Calculated properties

RPBE predicts that O interstitial at the asymmetric Σ75 (3 $\bar{4}$ 0)/(2 $\bar{1}$1 10) grain boundary in bcc W (52.2°) (number 106 of 117 candidate sites, most stable first, ranked by a machine-learned force field, solute areal density 0.66 nm⁻²) (remark: not checked against measurements; it moved off that site as it relaxed) has a solute energy relative to that at its most favourable site in bulk W (negative values indicate a segregation tendency) of -1.05 eV.